First-principles data

Cs$_2$BrClF$_8$ (space group Immm) | DFT-r2SCAN | Cl–F nearest-neighbor distance 1.82 Å | Br–F nearest-neighbor distance 1.90 Å | Cs–F nearest-neighbor distance 3.03 Å
WFeRh$_2$ (space group P4/mmm) | DFT-r2SCAN | Fe–Rh nearest-neighbor distance 2.68 Å | W–Rh nearest-neighbor distance 2.68 Å